Formula, Space group, Case, experiment, Theory, Computed electronic band gap [eV]
VCo₃Ni₃, P6₃/m, "(101̄0) surface, 11.4-Å-thick slab", -, GGA-PBEsol, 0.0
Cu₂SnS₃, Imm2, -, -, optB86b-vdW, 0.0
ordered CaAl₀.₅Ga₃.₅, C222, -, -, HISS, 0.0
Al₄Si, I4/m, "(110) surface, 13.2-Å-thick slab", -, GGA-PBEsol, 0.0
ordered Mg₀.₆Cd₀.₂Hg₀.₂Se₀.₂Te₀.₈, P1, -, -, HSE06, 2.1
NbRh, Pmma, "(110) surface, 5.1-Å-thick slab", "bulk NbRh (phase not stated): band gap 0 eV (a metal, no gap)", GGA-PBEsol, 0.0
Ba₂Cu₂BiS₅, C2/m, -, -, HSE06, 0.0
YMn₂B₂, I4/mmm, "(100) surface, 3.4-Å-thick slab", -, HSE06, 0.0
La3As2S, P-3m1, "(11-20) surface, 12.8 Å film", -, r2SCAN+SOC, 0.0
Ag₂SnS₂Te, Cmc2₁, "(100) surface, 6.1-Å-thick slab", -, HISS, 2.6
ordered Ga₀.₆Al₀.₄P, Imm2, "(100) surface, 7.7-Å-thick slab", -, EV93, 1.7
LuBiO₃, R3c, "(112̄0) surface, 5.9-Å-thick slab", -, HISS, 4.8
YWN3, C2/m, -, -, HSE06, 1.3
Ag₇Al₃, P1̄, "(100) surface, 7.8-Å-thick slab", -, LDA, 0.0
CoNi₄Cu₅, C2/m, "(100) surface, 12.4-Å-thick slab", -, r²SCAN, 0.0
ordered GaP₀.₅Sb₀.₅, I4̄2d, "(110) surface, 8.2-Å-thick slab", -, HSE06, 1.5
Sn₂GeSi₄C₃, Cm, -, -, vdW-DF-cx, 0.0
TiNb5Mo4Co2, I4mm, -, -, HISS, 0.0
B27 TiSi, -, "(110) surface, 4.7-Å-thick slab", "bulk TiSi (Pnma): band gap 0 eV (metallic, no gap)", HSE06, 0.0
Ba₆PtS₅, C2/m, "(010) surface, 20.1-Å-thick slab", -, HSE12s+SOC, 2.6
Ag₂CdGeTe₄, I4̄, -, -, r²SCAN, 0.3
antifluorite Mg₂Ge, -, -, "band gap 0.55 eV (polycrystal, thermal gap, extrapolated to 0 K)", LDA, 0.4
rhombohedral DyOF, -, -, -, WC, 0.0
Sr₂PdAg, P2₁/m, -, -, TASK, 0.0
MgTaPt₂, P4/mmm, "(110) surface, 6.1-Å-thick slab", -, HISS+SOC, 0.0
Sr₂Ag₂ZrSe₃S₂, C2/m, -, -, HSE06, 0.9
CsRbO, R3m, "(11-20) surface, 4.1 Å film", -, HSE06, 1.5
Ba₂SrIn₃Sn₃H₃, R3, -, -, r2SCAN0, 1.6
Pb4SnS4Se, Cm, -, -, r2SCAN+SOC, 0.2
YSc₂S₃, P3̄m1, -, -, HSE12s, 0.0
GdRhSi, Pnma, -, -, r²SCAN, 0.0
RuCo₄Cu₃, Pmmm, -, -, SOGGA, 0.0